ordered TiSe0.5S0.5 (P-6m2), 3 + 3 superlattice | N12 | V/N: 15 A^3/atom
ordered Hg0.5Zn0.5S (Cm) | GGA-PBEsol | V/N: 22 A^3/atom
Mg4CoCu3 (P4/mmm) | GGA-PBEsol | V/N: 15 A^3/atom
Zr2NbVC2N2 (Pmm2), 1 + 1 superlattice | HSE06 hybrid DFT | V/N: 11 A^3/atom
PtZnO2 (R-3m) | r2SCAN meta-GGA | V/N: 11 A^3/atom
ordered Al0.5Ga0.5N (P-4m2), 2 + 2 superlattice | PET-OMat-S (machine-learned potential) | V/N: 11 A^3/atom
CoPdPt6Si2Ge2 (P1), 2 + 2 superlattice | PET-OMat-S (machine-learned potential) | V/N: 15 A^3/atom
Mg2Ag2AsP (P4/nmm), 2 + 2 superlattice | r²SCAN+D3(BJ) | V/N: 18 A^3/atom